Computed values

Si vacancy near the interface of a SiO2 layer on 4H-SiC(1-100), distance to interface 1: 3.7 Å, within 4H-SiC, site coordination: 4 C
functional: TASK
remark: one site in one model; the defect moves or rebonds away from this site; the same calculation in HSE06 missed its lab check
effective U for charge state +1: 0.85 eV
effective U for charge state 0: -0.96 eV
effective U for charge state -1: 0.99 eV